First-principles data

Task: estimate the PBEsol ΔSCF on r²SCAN geometries result for the Sn_Ge-Sb_Ge associate in germanium (at the measured lattice, charge +1, atom: Sb with 3 Ge at 2.61 Å and 1 Sn at 2.76 Å, part of the defect) (remark: such values missed their lab check, which had only other elements; one k-point can split like atoms by about 0.3 eV).
Answer: Sb 3d core-level shift with respect to Sb_Ge in the +1 charge state -0.09 eV